First-principles data

Compound  System  Theory  Remark  Result
monoclinic HfO2(-111) hydroxylated to 2.3 bridged and 2.3 terminal OH groups/nm²  surface O atom (bonded to 3 Hf, and to Hf of the adsorbate; 1.4 Å below the adsorbate-free surface's top heavy atom) beside the adsorbed product of the step O-H* + O-Hf(C5H5)(NMe2)2* → (O)2Hf(C5H5)(NMe2)* + HNMe2 (earlier: HfCp(NMe2)3 binds at O-H and loses NMe2 as HNMe2), at a coverage of 0.76/nm²  PBEsol ΔSCF on r2SCAN+rVV10 geometries  its lab check passed, but had no case like this; the product may have lower forms  core-level O 1s binding energy (from the vacuum level of the adsorbate-free surface, calibrated to one measured line) 535.44 eV; core-level O 1s binding-energy shift (relative to the substrate's own line) 0.10 eV
Ru(0001)-(2×2) with 0.25 ML of O in hcp sites  O atom (bonded to C and Hf; one of 2 alike) of intact adsorbed Hf(OMe)4, at a coverage of 0.99/nm²  r2SCAN ΔSCF on r2SCAN+rVV10 geometries  its lab check passed, but had no case like this  core-level O 1s binding energy (from the Fermi level, calibrated to one measured line) 531.04 eV
non-crystalline SiO2 carrying 4.1 OH per nm² of surface  surface O atom (bonded to 2 Si, and to Al of the adsorbate; 2.8 Å below the adsorbate-free surface's top heavy atom) beside the adsorbed product of the step O-H* + (O)2AlCl* → (O)3Al* + HCl (earlier: AlCl3 monomer binds at O-H and loses Cl as HCl, then the grafted group loses Cl as HCl to another O-H), at a coverage of 0.69/nm²  r2SCAN ΔSCF on r2SCAN+rVV10 geometries  its lab check passed, but had no case like this; one small patch, and a learned potential made the glass; the surface is metastable, as it has a lower form; the product may have lower forms  core-level O 1s binding energy (from the vacuum level of the adsorbate-free surface, calibrated to one measured line) 538.82 eV; core-level O 1s binding-energy shift (relative to the substrate's own line) 0.61 eV; initial-state part of the O 1s shift (relative to the substrate's own line) 0.79 eV; final-state (screening) part of the O 1s shift (relative to the substrate's own line) -0.18 eV
bare NiSi(010), in the setting Pnma, whose b is the shortest axis  O atom (bonded to H, and to Si of the surface) of intact adsorbed OH, coverage 0.89 per nm²  RPBE ΔSCF on r2SCAN+rVV10 geometries  its lab check passed, but had no case like this; the thin slab distorts; the surface is metastable, as it has a lower form  core-level O 1s binding energy (from the Fermi level, calibrated to one measured line) 531.45 eV
TiN(001)–amorphous Ta2O5–TiN(001) junction with O added at an areal density of 5.2 nm⁻²  O atom (bonded to 1 Ti at 1.83 Å and 1 Ta at 1.86 Å with an angle of 121°; 1.8 Å into the amorphous Ta2O5 from the electrode's outer plane) in a stack  LAK ΔSCF on r2SCAN geometries  atoms' shifts narrowly missed their lab check; one small model of the interface; the oxide's binding energies are probably too high  core-level O 1s binding energy (from the Fermi level, calibrated to one measured line) 529.76 eV
hydroxylated wurtzite ZnO(0001), with 5.6 bridging OH per nm²  surface O atom (bonded to H and Zn, and to Zn of the adsorbate; donating an H bond to O; 0.5 Å above the adsorbate-free surface's top heavy atom) beside the adsorbed product of the step O-ZnEt* + H2O → O-Zn(OH)* + C2H6 (earlier: ZnEt2 binds at O-H and loses Et as C2H6), coverage 0.92 per nm²  r2SCAN ΔSCF on r2SCAN+rVV10 geometries  its lab check passed, but had no case like this; the slab has an unscreened polarization field; the slab's own field lowers the top's lines by roughly 0.2 eV against the substrate's; the product may have lower forms  core-level O 1s binding energy (from the vacuum level of the adsorbate-free surface, calibrated to one measured line) 534.16 eV; core-level O 1s binding-energy shift (relative to the substrate's own line) 0.89 eV; initial-state part of the O 1s shift (relative to the substrate's own line) -0.10 eV
bare α-Al2O3(0001)  surface O atom (bonded to 3 Al, and to Al of the adsorbate; 0.2 Å below the adsorbate-free surface's top heavy atom; one of 3 alike) beside reacted AlMe2(OiPr) (split into C4H10AlO (on Al and O) and CH3 (on Al)), coverage 0.73 per nm²  r2SCAN ΔSCF on r2SCAN+rVV10 geometries  its lab check passed, but had no case like this; other products may be lower  core-level O 1s binding energy (from the vacuum level of the adsorbate-free surface, calibrated to one measured line) 536.29 eV; core-level O 1s binding-energy shift (relative to the substrate's own line) 0.95 eV; initial-state part of the O 1s shift (relative to the substrate's own line) 0.63 eV; final-state (screening) part of the O 1s shift (relative to the substrate's own line) 0.32 eV
OH-terminated 4H-SiC(0001) (one OH per surface Si atom)  surface O atom (bonded to H and Si, and to Hf of the adsorbate; level with the adsorbate-free surface's top heavy atom; one of 2 alike) beside the adsorbed product of the step O-H* + HfCl4 → O-HfCl3* + HCl, at a coverage of 1.02/nm²  PBEsol ΔSCF on r2SCAN+rVV10 geometries  its lab check passed, but had no case like this; an idealized termination; the product may have lower forms  core-level O 1s binding energy (from the vacuum level of the adsorbate-free surface, calibrated to one measured line) 537.48 eV